DFT results

We ran DFT (r2SCAN) on K2SrTh2Mo6O24 (space group P-1) and found that its average Bader volume of K is 19.4 Å3, its average Bader volume of Sr is 16.9 Å3, its average Bader volume of Th is 17.2 Å3, its average Bader volume of Mo is 9.0 Å3 and its average Bader volume of O is 14.7 Å3.
When Ti₄WCo₅ (space group No. 123) is calculated with DFT (r2SCAN), the average Bader volume of Ti is 9.8 Å3, the average Bader volume of W is 15.9 Å3 and the average Bader volume of Co is 15.7 Å3.
We ran DFT (r2SCAN) on Ti₂PtGa (space group No. 123) and found that its average Bader volume of Ti is 10.7 Å3, its average Bader volume of Pt is 24.0 Å3 and its average Bader volume of Ga is 16.6 Å3.
When CaNiGeH (space group No. 129) is calculated with DFT (r2SCAN), the average Bader volume of Ca is 13.5 Å3, the average Bader volume of Ni is 14.5 Å3, the average Bader volume of Ge is 22.4 Å3 and the average Bader volume of H is 10.8 Å3.
We ran DFT (r2SCAN) on ordered Sc₀.₂₅Ga₀.₇₅N (space group No. 8) and found that its average Bader volume of Sc is 9.5 Å3, its average Bader volume of Ga is 9.7 Å3 and its average Bader volume of N is 14.6 Å3.
We ran DFT (r2SCAN) on Bi₄Mg(P₂O₇)₄ (space group No. 1) and found that its average Bader volume of Bi is 17.5 Å3, its average Bader volume of Mg is 5.1 Å3, its average Bader volume of P is 2.9 Å3 and its average Bader volume of O is 17.1 Å3.
When BaMgB₂O₅ (space group No. 14) is calculated with DFT (r2SCAN), the average Bader volume of Ba is 23.6 Å3, the average Bader volume of Mg is 4.8 Å3, the average Bader volume of B is 1.6 Å3 and the average Bader volume of O is 15.8 Å3.
We ran DFT (r2SCAN) on LaAu₅Ge₂ (space group No. 71) and found that its average Bader volume of La is 22.7 Å3, its average Bader volume of Au is 21.6 Å3 and its average Bader volume of Ge is 15.9 Å3.
When Sc₂Cu₃Ga (space group No. 166) is calculated with DFT (r2SCAN), the average Bader volume of Sc is 11.7 Å3, the average Bader volume of Cu is 16.8 Å3 and the average Bader volume of Ga is 17.9 Å3.
We ran DFT (r2SCAN) on IrAuZn₂ (space group No. 123) and found that its average Bader volume of Ir is 18.3 Å3, its average Bader volume of Au is 19.1 Å3 and its average Bader volume of Zn is 10.2 Å3.
We ran r2SCAN+rVV10 on C₁₄H₁₂N₂O₃ (space group No. 9) and found that its average Bader volume of C is 9.6 Å3, its average Bader volume of H is 5.8 Å3, its average Bader volume of O is 16.1 Å3 and its average Bader volume of N is 14.0 Å3.
When C32H28Cl2CuN4 (space group P-1) is calculated with r2SCAN+rVV10, the average Bader volume of N is 11.4 Å3, the average Bader volume of H is 6.3 Å3, the average Bader volume of Cu is 11.9 Å3, the average Bader volume of C is 10.6 Å3 and the average Bader volume of Cl is 33.4 Å3.
We ran r2SCAN+rVV10 on K₂ErBiSe₄ (space group No. 10) and found that its average Bader volume of K is 21.3 Å3, its average Bader volume of Er is 15.9 Å3, its average Bader volume of Bi is 23.5 Å3 and its average Bader volume of Se is 37.4 Å3.
We ran r2SCAN+U on BaVAs₂O₈ (space group No. 14) and found that its average Bader volume of Ba is 25.1 Å3, its average Bader volume of V is 7.9 Å3, its average Bader volume of As is 7.6 Å3 and its average Bader volume of O is 15.3 Å3.
When C₄H₇O₂N (space group No. 4) is calculated with r2SCAN+rVV10, the average Bader volume of C is 8.0 Å3, the average Bader volume of H is 5.0 Å3, the average Bader volume of O is 17.5 Å3 and the average Bader volume of N is 12.1 Å3.
When Ti2Pd2Pt5 (space group C2/m) is calculated with DFT (r2SCAN), the average Bader volume of Ti is 9.0 Å3, the average Bader volume of Pd is 14.8 Å3 and the average Bader volume of Pt is 17.6 Å3.
When C₁₂H₁₁NO₃S₂ (space group No. 4) is calculated with r2SCAN+rVV10, the average Bader volume of C is 9.7 Å3, the average Bader volume of H is 6.8 Å3, the average Bader volume of O is 15.0 Å3, the average Bader volume of N is 9.1 Å3 and the average Bader volume of S is 29.4 Å3.
When Mn₂₂CoC₆ (space group No. 225) is calculated with DFT (r2SCAN), the average Bader volume of Mn is 10.7 Å3, the average Bader volume of Co is 12.0 Å3 and the average Bader volume of C is 9.7 Å3.
We ran DFT (r2SCAN) on BaV2TeO8 (space group C2/m) and found that its average Bader volume of Ba is 26.0 Å3, its average Bader volume of V is 7.8 Å3, its average Bader volume of Te is 13.2 Å3 and its average Bader volume of O is 17.4 Å3.
When YbFe2 (space group P63/mmc) is calculated with DFT (r2SCAN), the average Bader volume of Yb is 16.0 Å3 and the average Bader volume of Fe is 17.3 Å3.
When MgCo₃In₂ (space group No. 123) is calculated with DFT (r2SCAN), the average Bader volume of Mg is 5.5 Å3, the average Bader volume of Co is 17.1 Å3 and the average Bader volume of In is 17.3 Å3.
We ran DFT (r2SCAN) on La₃Ni₃Al (space group No. 63) and found that its average Bader volume of La is 24.1 Å3, its average Bader volume of Ni is 20.9 Å3 and its average Bader volume of Al is 15.4 Å3.
We ran DFT (r2SCAN) on ZnIn4Ga3 (space group C2/m) and found that its average Bader volume of Zn is 16.4 Å3, its average Bader volume of In is 25.5 Å3 and its average Bader volume of Ga is 19.3 Å3.
When CaIrGa₅ (space group No. 123) is calculated with DFT (r2SCAN), the average Bader volume of Ca is 12.5 Å3, the average Bader volume of Ir is 23.1 Å3 and the average Bader volume of Ga is 18.4 Å3.
When Fr₂UF₈ (space group No. 139) is calculated with r2SCAN+U, the average Bader volume of Fr is 40.7 Å3, the average Bader volume of U is 13.4 Å3 and the average Bader volume of F is 15.8 Å3.
We ran DFT (r2SCAN) on Ti₄Ir₃ (space group No. 2) and found that its average Bader volume of Ti is 9.7 Å3 and its average Bader volume of Ir is 21.9 Å3.
We ran DFT (r2SCAN) on MgTiPt (space group P-3m1) and found that its average Bader volume of Mg is 5.8 Å3, its average Bader volume of Ti is 10.9 Å3 and its average Bader volume of Pt is 33.3 Å3.
We ran DFT (r2SCAN) on ZnMnSe₂ (space group No. 160) and found that its average Bader volume of Zn is 14.9 Å3, its average Bader volume of Mn is 15.1 Å3 and its average Bader volume of Se is 32.7 Å3.
We ran DFT (r2SCAN) on Na₂CrIr₂S₆ (space group No. 12) and found that its average Bader volume of Na is 9.4 Å3, its average Bader volume of Cr is 10.0 Å3, its average Bader volume of Ir is 15.5 Å3 and its average Bader volume of S is 25.3 Å3.
When YAg₂Ga₂ (space group No. 139) is calculated with DFT (r2SCAN), the average Bader volume of Y is 17.2 Å3, the average Bader volume of Ag is 20.9 Å3 and the average Bader volume of Ga is 19.3 Å3.
When Pd₈Pt₂Sb (space group No. 12) is calculated with DFT (r2SCAN), the average Bader volume of Pd is 14.9 Å3, the average Bader volume of Pt is 16.9 Å3 and the average Bader volume of Sb is 16.2 Å3.
We ran DFT (r2SCAN) on ordered Mg₂PtIn₀.₅Ga₀.₅ (space group No. 187) and found that its average Bader volume of Mg is 6.7 Å3, its average Bader volume of Pt is 39.2 Å3, its average Bader volume of In is 23.6 Å3 and its average Bader volume of Ga is 20.8 Å3.